Relaxed structures from a DFT study of interstitial C near the interface of nitrided SiO2 on the polar faces of 4H-SiC

They can include metastable forms and reference structures, such as a clean host or a free molecule. Learned potentials proposed many of the starting structures, and made any amorphous part.

A periodic cell (C167H6N26O124Si244, charge -2), relaxed in HSE06:
567
Lattice="10.6704 11.089 0 -11.524 11.089 0 -0.4669 -0.38 26.8402" pbc="T T T"
C -3.535 11.795 0.562
C 7.558 11.81 0.58
C 3.225 7.273 0.684
C 0.182 7.948 0.693
C -9.508 13.149 0.713
C 1.61 13.15 0.746
C -5.202 17.632 0.743
C 2.857 18.383 0.713
C -0.219 19.039 0.697
C -0.985 2.937 0.836
C -4.766 6.524 0.776
C -1.387 14.029 0.817
C 1.198 5.056 0.887
N -2.734 8.794 0.917
N 8.362 8.821 0.91
N -5.698 9.575 0.897
N -0.554 10.974 0.93
N 10.536 10.979 0.928
N -6.523 12.475 0.942
C 0.785 16.153 0.898
N -1.862 5.829 1.045
Si 5.008 7.907 1.038
N 5.406 9.698 0.996
N -8.652 10.257 0.968
N 2.447 10.259 0.987
N 4.572 12.508 0.971
N -4.432 14.711 0.969
N 6.661 14.713 1.01
N -7.352 15.378 0.973
N 3.76 15.391 1.014
N -2.277 16.923 1.005
Si -6.076 7.863 1.306
Si 1.988 8.545 1.338
Si -1.055 9.29 1.315
Si -3.999 10.018 1.278
Si 7.089 10.041 1.304
Si -1.792 12.229 1.329
Si 9.292 12.229 1.34
Si 1.558 19.647 1.348
Si -1.498 20.382 1.307
Si 0.755 3.337 1.436
Si 2.937 5.536 1.427
Si -3.056 7.084 1.428
Si -6.964 10.773 1.384
Si 4.134 10.797 1.422
Si -9.958 11.422 1.378
Si 1.154 11.412 1.393
Si -4.847 13.016 1.356
Si 6.248 13.006 1.381
Si -7.772 13.698 1.362
Si 3.328 13.695 1.402
Si 0.341 14.423 1.446
Si -2.756 15.241 1.428
Si -5.699 15.93 1.386
Si -3.528 18.182 1.36
Si -2.33 4.144 1.462
Si -0.166 6.254 1.483
Si 5.409 15.878 1.469
Si 2.511 16.616 1.458
Si -0.604 17.345 1.482
C -6.109 7.783 3.22
C 4.973 7.813 3.174
C 1.98 8.508 3.244
C -0.979 9.247 3.229
C -3.975 10.04 3.205
C 7.134 10.047 3.225
C -1.847 12.232 3.232
C 9.253 12.229 3.243
C -4.819 12.959 3.248
C 1.563 19.595 3.245
C -1.4 20.335 3.225
C 0.742 3.34 3.307
C -2.272 4.096 3.328
C 2.877 5.575 3.302
C -0.126 6.296 3.337
C -3.126 7.067 3.302
C -6.96 10.744 3.268
C 4.12 10.766 3.302
C -9.95 11.477 3.267
C 1.141 11.479 3.281
C 6.279 12.957 3.272
C -7.818 13.691 3.263
C 3.276 13.698 3.296
C 0.315 14.431 3.314
C -2.697 15.187 3.301
C -5.672 15.935 3.283
C 5.423 15.928 3.332
C 2.449 16.666 3.323
C -0.554 17.386 3.333
C -3.548 18.158 3.27
Si 6.666 8.3 3.832
Si 0.295 1.615 3.896
Si 2.453 3.847 3.911
Si -0.552 4.569 3.932
Si -3.545 5.338 3.939
Si 4.588 6.11 3.866
Si 1.592 6.798 3.91
Si -1.411 7.546 3.916
Si -4.404 8.31 3.874
Si -7.394 9.017 3.874
Si 3.716 9.008 3.857
Si 0.72 9.744 3.884
Si -2.264 10.496 3.856
Si 8.834 10.49 3.865
Si -5.253 11.247 3.884
Si 5.841 11.235 3.899
Si -8.242 11.975 3.897
Si 2.847 11.974 3.924
Si -0.135 12.703 3.9
Si 7.975 13.447 3.909
Si -3.125 13.458 3.889
Si -6.101 14.208 3.884
Si 4.994 14.187 3.92
Si 2.018 14.931 3.933
Si -0.987 15.66 3.925
Si -3.979 16.438 3.903
Si 4.15 17.163 3.924
Si 1.152 17.887 3.919
Si -1.854 18.635 3.904
Si 0.288 20.835 3.88
C 0.297 1.615 5.789
C 2.444 3.843 5.8
C -0.552 4.576 5.814
C -3.544 5.333 5.82
C 4.576 6.074 5.782
C 1.583 6.8 5.805
C -1.414 7.545 5.805
C -4.407 8.291 5.783
C 6.691 8.29 5.767
C -7.39 9.012 5.783
C 3.701 9.017 5.783
C 0.72 9.745 5.786
C -2.266 10.488 5.764
C 8.836 10.487 5.771
C -5.252 11.236 5.787
C 5.844 11.236 5.801
C -8.238 11.971 5.793
C 2.853 11.977 5.815
C -0.134 12.706 5.792
C -3.118 13.449 5.786
C 7.981 13.447 5.802
C -6.097 14.192 5.783
C 5.001 14.191 5.809
C 2.014 14.934 5.816
C -0.981 15.666 5.808
C -3.972 16.423 5.796
C 4.149 17.161 5.81
C 1.155 17.889 5.81
C -1.84 18.635 5.798
C 0.298 20.833 5.781
Si 0.736 3.343 6.407
Si -2.266 4.091 6.411
Si 2.88 5.574 6.402
Si -0.128 6.312 6.41
Si -3.121 7.058 6.423
Si -6.107 7.793 6.422
Si 4.99 7.793 6.401
Si 2.007 8.522 6.421
Si -0.983 9.266 6.413
Si -3.973 10.009 6.406
Si 7.124 9.999 6.401
Si -6.96 10.739 6.41
Si 4.134 10.734 6.415
Si -9.945 11.467 6.396
Si 1.147 11.467 6.405
Si -1.842 12.208 6.393
Si 9.261 12.204 6.397
Si -4.824 12.962 6.407
Si 6.276 12.953 6.424
Si -7.798 13.7 6.402
Si 3.295 13.699 6.422
Si 0.301 14.433 6.412
Si -2.7 15.185 6.397
Si -5.679 15.927 6.402
Si 5.421 15.92 6.429
Si 2.443 16.662 6.421
Si -0.563 17.403 6.407
Si -3.554 18.149 6.404
Si 1.576 19.61 6.423
Si -1.41 20.352 6.411
C -1.41 1.11 8.278
C 0.735 3.344 8.293
C -2.272 4.096 8.286
C -5.251 4.829 8.32
C 2.877 5.57 8.289
C -0.136 6.316 8.29
C -3.118 7.052 8.318
C -6.107 7.784 8.316
C 4.989 7.784 8.306
C -9.094 8.517 8.323
C 2.002 8.518 8.325
C -0.981 9.267 8.311
C -3.973 10.001 8.303
C 7.124 10 8.303
C -6.96 10.733 8.31
C 4.136 10.734 8.318
C -9.942 11.459 8.279
C 1.153 11.459 8.288
C -1.838 12.199 8.275
C -4.821 12.959 8.302
C 6.277 12.958 8.316
C -7.793 13.7 8.286
C 3.304 13.701 8.302
C 0.306 14.432 8.296
C -2.701 15.185 8.275
C -5.679 15.918 8.301
C 2.449 16.659 8.302
C -0.563 17.403 8.288
C -3.546 18.14 8.308
C -1.406 20.354 8.308
Si -1.006 2.843 8.863
Si -3.968 3.598 8.938
Si 1.165 5.104 8.883
Si -1.829 5.811 8.932
Si -4.826 6.553 8.946
Si 6.269 6.553 8.932
Si 3.288 7.285 8.948
Si 0.291 8.028 8.95
Si -2.686 8.779 8.938
Si 8.409 8.776 8.932
Si -5.679 9.501 8.942
Si 5.417 9.498 8.94
Si -8.67 10.241 8.948
Si -11.643 10.988 8.93
Si -0.547 10.99 8.934
Si -3.541 11.726 8.927
Si 7.557 11.721 8.931
Si -6.529 12.463 8.929
Si 4.568 12.46 8.94
Si -9.49 13.174 8.879
Si 1.606 13.173 8.887
Si -1.436 13.934 8.86
Si -4.397 14.69 8.923
Si -7.381 15.425 8.936
Si 0.734 16.192 8.887
Si -2.261 16.9 8.924
Si -0.138 19.116 8.947
Si -7.811 7.286 8.956
Si 2.428 10.24 8.954
Si 3.716 15.423 8.952
C -1.013 2.839 10.712
C 1.166 5.113 10.748
C -9.479 13.159 10.741
C 1.619 13.16 10.748
C -1.441 13.928 10.71
C 0.739 16.201 10.75
C -3.959 3.602 10.833
C -1.824 5.805 10.836
C -4.821 6.55 10.844
C -2.682 8.783 10.833
C -5.683 9.487 10.843
C 5.412 9.486 10.844
C -11.634 10.995 10.836
C -0.537 10.996 10.84
C -3.537 11.726 10.825
C 7.56 11.726 10.83
C -6.532 12.459 10.825
C 4.565 12.459 10.837
C -4.387 14.691 10.821
C -7.378 15.422 10.849
C -2.253 16.892 10.829
C -5.25 17.637 10.832
C -3.111 19.872 10.829
C -7.818 7.274 10.864
C 3.279 7.273 10.859
C 0.279 8.021 10.861
C -8.676 10.232 10.86
C 2.422 10.232 10.868
C 3.722 15.423 10.862
C -0.149 19.109 10.857
Si 0.732 3.339 11.134
Si 0.304 14.427 11.136
Si -1.389 1.147 11.428
Si -2.231 4.067 11.434
Si -3.104 7.053 11.437
Si -3.977 10.003 11.445
Si 7.117 10.002 11.447
Si -6.958 10.729 11.449
Si -1.817 12.237 11.43
Si -4.825 12.967 11.427
Si 6.272 12.965 11.437
Si -7.82 13.694 11.448
Si -2.661 15.156 11.429
Si -3.536 18.14 11.425
Si -5.23 4.827 11.482
Si 2.844 5.545 11.484
Si -0.119 6.281 11.488
Si -6.112 7.755 11.492
Si 4.985 7.753 11.485
Si -9.115 8.499 11.48
Si 1.985 8.496 11.484
Si -0.978 9.284 11.474
Si 4.139 10.728 11.458
Si -9.937 11.487 11.492
Si 1.163 11.487 11.5
Si 3.277 13.693 11.46
Si -5.66 15.915 11.466
Si 2.417 16.634 11.489
Si -0.55 17.368 11.482
Si -1.408 20.372 11.467
C 0.734 3.331 12.858
C 0.307 14.42 12.861
C -1.37 1.173 13.328
C -3.093 7.064 13.303
C -3.985 10.011 13.329
C 7.108 10.011 13.334
C -6.96 10.712 13.337
C 4.137 10.713 13.35
C -1.797 12.262 13.33
C -4.84 12.974 13.296
C 6.257 12.976 13.307
C -2.622 15.138 13.35
C -3.526 18.149 13.291
C -2.191 4.05 13.352
C -5.186 4.835 13.4
C 2.824 5.503 13.426
C -0.126 6.254 13.446
C -6.129 7.723 13.416
C 4.969 7.72 13.409
C -9.133 8.486 13.366
C 1.969 8.483 13.372
C -0.981 9.315 13.384
C -7.837 13.704 13.356
C 3.261 13.705 13.37
C -5.618 15.92 13.382
C 2.398 16.593 13.427
C -0.557 17.342 13.435
C -1.414 20.402 13.378
C -9.935 11.506 13.48
C 1.166 11.509 13.49
Si 0.358 1.842 13.88
Si -2.689 2.359 13.918
Si 2.211 3.736 13.873
Si -0.371 4.383 13.889
Si -3.421 5.336 13.926
Si -7.417 8.985 13.921
Si 3.686 8.981 13.923
Si -2.292 10.555 13.937
Si 8.802 10.556 13.933
Si -5.267 11.25 13.925
Si 5.828 11.252 13.941
Si -0.069 12.931 13.884
Si -3.119 13.445 13.919
Si 1.782 14.827 13.877
Si -0.802 15.472 13.887
Si -3.86 16.421 13.911
Si -1.849 18.672 13.949
Si 4.553 5.958 14.049
Si -1.414 7.588 13.963
Si -4.396 8.268 13.963
Si 6.699 8.265 13.959
Si -8.191 11.979 13.98
Si 2.909 11.98 14.001
Si -6.102 14.216 13.974
Si 4.996 14.219 13.989
Si -6.544 5.962 14.058
Si 1.568 6.731 14.093
Si -10.383 9.744 14.06
Si 0.724 9.744 14.066
Si 1.137 17.823 14.074
C 0.735 3.298 15.172
C 0.305 14.39 15.173
H -4.38 8.27 15.444
H 6.714 8.261 15.439
O -3.098 5.46 15.534
O -7.622 8.947 15.542
O 3.497 8.936 15.546
O -3.567 16.543 15.524
O -2.705 2.189 15.557
O -2.545 10.732 15.571
O 8.553 10.738 15.568
O -7.886 12.056 15.599
O 3.217 12.061 15.624
O -3.139 13.269 15.559
O 4.557 5.662 15.688
N -1.569 7.788 15.678
N -5.221 11.491 15.665
N 5.876 11.504 15.684
N -6.143 14.184 15.733
N 4.948 14.192 15.75
O 4.125 16.758 15.7
N -2.023 18.865 15.662
N 0.754 9.43 15.809
N 0.301 20.516 15.807
N 1.641 6.795 15.875
N 1.203 17.886 15.85
Si -3.604 11.831 16.183
Si 7.5 11.842 16.182
H 0.72 3.27 16.259
Si -8.975 8.439 16.278
Si 2.143 8.438 16.288
Si -6.467 12.542 16.256
Si 4.631 12.556 16.289
H 0.289 14.361 16.261
Si -2.076 6.33 16.44
Si -2.535 17.406 16.421
O -0.711 5.454 16.732
Si -0.591 8.788 16.708
Si -6.506 15.568 16.724
Si 4.596 15.579 16.737
O -1.161 16.533 16.679
Si -1.051 19.86 16.692
Si 0.635 6.267 17.22
Si 0.184 17.343 17.165
O -4.945 5.158 17.698
O -2.863 6.782 17.746
O 0.045 7.695 17.733
O -5.402 16.247 17.711
O -3.299 17.838 17.744
O -0.397 18.766 17.709
O -8.517 8.427 17.804
O 2.597 8.441 17.814
O -1.246 9.733 17.843
O -3.613 11.92 17.762
O 7.512 11.943 17.76
O -7.603 14.986 17.809
O -1.753 20.764 17.834
O -6.637 12.561 17.861
O 4.479 12.605 17.904
O 3.515 15.017 17.851
Si -4.182 6.31 18.535
Si -4.644 17.421 18.526
O 1.189 5.676 18.65
O 0.736 16.735 18.585
O -5.117 7.616 18.743
O 5.963 7.659 18.671
Si -7.544 13.626 18.705
O 0.262 0.632 18.828
Si 3.591 13.673 18.773
O -0.138 11.782 18.918
O -9.035 13.044 18.908
O 2.111 13.08 19.011
Si -1.519 21.537 19.232
Si -8.636 8.836 19.346
O -5.055 10.291 19.307
O 6.03 10.328 19.281
Si -1.046 10.477 19.266
Si -3.89 11.427 19.268
Si 7.201 11.451 19.257
Si 2.478 8.863 19.355
O -9.036 10.401 19.375
O 2.08 10.428 19.366
Si -9.816 11.81 19.557
Si 1.32 11.833 19.629
Si 5.548 8.826 19.721
Si -5.558 8.803 19.755
O -2.517 10.785 19.775
O 8.561 10.798 19.79
O -3.583 5.723 19.904
O -4.077 16.892 19.932
O -7.153 8.748 19.966
O 3.961 8.779 19.969
Si 0.256 17.434 20.015
Si 0.74 6.372 20.103
O 1.438 7.859 20.085
O -4.1 12.767 20.131
O 7.009 12.8 20.116
O -1.372 17.231 20.099
O 0.996 18.902 20.067
O -0.897 6.155 20.175
O -6.89 13.77 20.151
O 4.236 13.882 20.228
O -0.344 9.832 20.615
O -0.802 20.9 20.575
Si -2.241 5.448 20.774
Si -2.723 16.586 20.773
O -2.113 3.82 20.893
O -2.665 14.955 20.898
O 6.253 8.443 21.103
O -4.899 8.443 21.172
O 1.066 11.928 21.234
O -10.111 11.954 21.153
Si -3.147 2.648 21.345
Si -3.663 13.754 21.352
O 0.786 16.732 21.379
O 1.277 5.747 21.492
Si -6.481 13.6 21.7
Si 4.753 13.681 21.747
Si -10.872 10.678 21.838
Si 0.262 10.665 21.907
O -5.069 14.377 21.869
O 6.17 14.456 21.888
O 5.096 12.147 22.144
O -2.55 6.068 22.219
O 7.722 10.227 22.247
O -3.451 10.369 22.17
O -6.135 12.08 22.171
O -2.89 17.254 22.215
O -2.477 1.721 22.489
Si 6.609 9.094 22.522
Si -4.465 9.177 22.527
O -2.921 12.886 22.505
O -7.751 14.061 22.56
O -0.535 0.043 22.806
O -9.798 9.922 22.785
O -0.978 11.167 22.793
O 3.63 14.177 22.775
O 1.28 9.891 22.891
Si 8.567 11.331 23.046
Si -2.542 11.395 23.015
Si 0.91 16.82 22.985
Si 1.358 5.926 23.123
O 5.34 9.793 23.216
O -5.735 9.782 23.308
O -3.735 8.109 23.441
O 1.972 17.944 23.446
Si -3.364 6.554 23.502
O 7.145 7.949 23.466
Si 4.885 11.301 23.515
O 1.452 15.395 23.478
Si -3.778 17.558 23.535
Si -6.232 11.287 23.578
O 2.066 4.584 23.662
O -4.712 5.676 23.69
O -0.142 5.968 23.747
O 2.068 7.226 23.675
O -4.877 16.399 23.677
O 3.315 11.343 23.776
O -0.449 17.166 23.764
O 4.349 6.604 23.908
Si 3.236 3.549 23.979
O -7.776 11.24 23.971
Si 2.789 14.708 24.037
Si -9.074 10.325 24.188
Si 2.179 10.276 24.209
O -2.9 11.071 24.576
O 8.213 11.079 24.617
Si -6.18 16.628 24.643
O -6.505 7.306 24.711
O -6.969 15.187 24.704
O -2.471 6.477 24.817
Si -8.105 7.481 24.804
O -5.358 11.949 24.787
O 5.726 11.908 24.779
O 3.765 15.757 24.788
O -2.794 17.646 24.794
Si -5.807 5.847 24.852
Si 3.28 7.449 24.859
O -8.591 8.993 24.935
O 2.972 9.086 24.929
O -8.992 13.546 24.948
Si -0.976 6.006 25.119
O -10.057 11.164 25.145
O 2.24 13.603 25.077
Si -1.341 17.114 25.114
O -0.119 2.1 25.233
O 1.223 11.153 25.201
O -0.44 13.179 25.242
O -2.856 2.347 25.374
O -3.202 13.425 25.354
O -1.149 4.438 25.536
Si -3.902 11.943 25.525
Si 7.17 11.928 25.542
O -1.492 15.524 25.465
Si 1.371 1.612 25.671
Si 1.049 12.684 25.706
Si -1.742 13.967 25.836
Si -1.397 2.884 25.86
C 5.706 6.423 26.118
O 2.468 6.704 26.127
O -0.349 7.125 26.148
O 4.758 7.581 26.081
O -0.676 18.209 26.15
O -4.997 5.857 26.24
O 2.132 17.764 26.15
H 0.783 4.693 26.639
H 0.369 15.773 26.65
